DFT results

Within HISS, an O vacancy near the interface of Hf0.5Zr0.5O2/SiO2 on the Si(001) substrate (in a-Hf0.5Zr0.5O2, 1.7 Å from interface 2, the first SiO2–Hf0.5Zr0.5O2 interface, 3-fold Hf-coordinated site) (remark: one site in one model; a metastable level in HSE06; the same calculation in HSE06 missed its lab check) is found to have a transition level above valence band of Si (+1/0) of 0.82 eV.
Within r2SCAN+rVV10, the band of the rock of CH3 bonded to C (mixed with the twist of CH2 bonded to C and two Ru; the 4th highest in wavenumber of 4 such; one mode per cell) at the reacting site after the step ZnEt2 → ZnEt* + Et* on Ru(0001) surface with a (2×2) overlayer of O in hcp hollows at 0.25 ML coverage (computational cell 1.0 nm² in area) (remark: such values missed their lab check in r2SCAN+rVV10; the product may have lower forms) is found to have a harmonic wavenumber of 874 cm-1 and a harmonic wavenumber with D in place of H of 632 cm-1.